First-principles data

With optB88-vdW, we obtain for SiGe (#216) (on the lattice of SiSn) a modulus of rigidity (Hill average) of 33.48 GPa, an E_Hill of 57.27 GPa, an elastic stiffness constant C11 of 56.23 GPa, an elastic stiffness constant C12 of -5.91 GPa, an elastic stiffness constant C44 of 35.20 GPa and a νH of -0.145.
Calculations on Ga2PAs (#8) (-1% biaxial strain in the (100) plane) with GFN1-xTB (tight binding) yield an average volume per atom of 22.9 Å3/atom.
With r2SCAN, we obtain for hafnium zirconium ruthenium nitride (Hf2ZrRuN4) (#47) (+0.8% biaxial strain in the (001) plane) a calculated band gap of 0.00 eV.
Calculations on Hf3ZrO8 (I-42m) with HSE06@PBE yield a calculated band gap of 6.38 eV.